Computed values

diffusion of the interstitial Al along the Σ3 (112)[1-10] symmetric tilt grain boundary in rock-salt TiN was studied in RPBE (remark: not checked against measurements; a path might leave an antisite behind), where its migration barrier (along [11-1]) equals 4.67 eV, its migration barrier in the easiest direction minus the bulk's equals 0.47 eV and its migration barrier in the easiest direction minus the bulk's, plus the segregation energy equals -6.39 eV.
An isolated 3.1 nm thick (100) slab of Au (gold) (No. 225) (15 monolayers) was studied in RPBE on rescaled r2SCAN geometries (remark: not checked against measurements), where its excess energy over the bulk crystal (0 K) equals 0.048 eV/atom and its excess energy per nominal surface area (0 K) equals 0.65 J/m².
Within harmonic transition-state theory on optB88-vdW//rev-vdW-DF2, the surface reaction SiH3OC(CH3)(CHC(CH3)(O))_ads → acac_ads + SiH3_ads on Ru(10-15) (acac: acetylacetonate) (remark: the same calculation in rev-vdW-DF2 missed its lab check on barriers; it probably has a faster way to split; only an estimate, as no saddle converged; a reactant or product has no intact minimum) is found to have a log10 of the backward rate constant in s⁻¹ (300 °C, per site at unit coverages) of -8.8.
Within r2SCAN ΔSCF on r2SCAN+rVV10 geometries, an N atom (in C6H18N3Sn; bonded to 2 C and Sn) of reacted Sn(NMe2)4 (split into C6H18N3Sn (on Rh) and C2H6N (on Rh)) on bare Rh(111) slab (at a coverage of 1.01/nm²) (remark: its lab check passed, but had no case like this; other products may be lower; the hole is probably overscreened in this small cell; a charge-transfer final state, so the main line may lie higher) is found to have a core-level N 1s binding energy (from the Fermi level, calibrated to one measured line) of 397.98 eV.
Within HSE06, Nb_Si in α-quartz silica (spin state with total moment 0 μB for defect charge +1 and 1 μB for defect charge 0) (remark: such values missed their lab check) is found to have a relaxation energy (charge +1, from the geometry of charge 0) of 1.51 eV, a Huang Rhys factor (charge +1, from the geometry of charge 0) of 41, an effective phonon energy (charge +1, along the +1/0 configuration coordinate) of 31 meV, a relaxation energy (charge 0, from the geometry of charge +1) of 1.39 eV, a Huang Rhys factor (charge 0, from the geometry of charge +1) of 35 and an effective phonon energy (charge 0, along the +1/0 configuration coordinate) of 33 meV.
Within harmonic transition-state theory on RPBE//rev-vdW-DF2, C2H4(a) → CH2CH(a) + H(a) on the Ir(111) surface with a preadsorbed carbon density of 3.9 atoms/nm² (periodic surface cell of 1.03 square nanometres) (remark: the search may have missed a lower arrangement of the layer) is found to have a log10 of the forward rate constant in s⁻¹ (200 °C) of 8.1, a log10 of the forward rate constant in s⁻¹ (300 °C) of 8.9 and a log10 of the forward rate constant in s⁻¹ (400 °C) of 9.5.
Within r2SCAN, Ta3Be2 (P4/mbm) (remark: not checked against measurements; the phonons aren't converged) is found to have a product ρλ of resistivity and mean free path (constant mean free path, along a) of 11.7 ×10⁻¹⁶ Ω m², a product ρλ of resistivity and mean free path (constant mean free path, along c) of 6.91 ×10⁻¹⁶ Ω m² and a product ρλ of resistivity and mean free path (constant mean free path, averaged over directions) of 9.50 ×10⁻¹⁶ Ω m².
A nearest-neighbor v_C–Sn_C pair in C (carbon) (No. 227) (in the energetically most favorable arrangement on its migration route) was studied in HSE06 (remark: depends on the cell's size; the same calculation in r2SCAN missed its lab check), where its relaxation volume (charge -2, Fermi level at the valence band top) equals 11.3 Å³ and its relaxation volume (charge -2, Fermi level at the conduction band bottom) equals 9.6 Å³.